First-principles data

crystal, case, theory, remark, result
an O vacancy near the interface of amorphous Al2O3 on amorphous InGaZnO4, "0.2 Å into the amorphous InGaZnO4 from interface 1, at a site bonded to 1 Al + 1 Ga + 1 Zn", TASK, one site in one model; a metastable level in HSE06; the same calculation in HSE06 missed its lab check, thermodynamic transition level ε(+1/0) relative to the valence band maximum of amorphous InGaZnO4 1.31 eV
V_O with added N near the a-SiO2/a-InGaZnO4 interface (model 2), 0.5 Å into the amorphous InGaZnO4 from interface 2, DFT-r2SCAN, one site in one model; the glass itself may hold the carrier; includes a wider rearrangement of the stack; the same calculation in HSE06 missed its lab check, thermodynamic transition level ε(+2/-1) relative to the valence band maximum of amorphous InGaZnO4 0.64 eV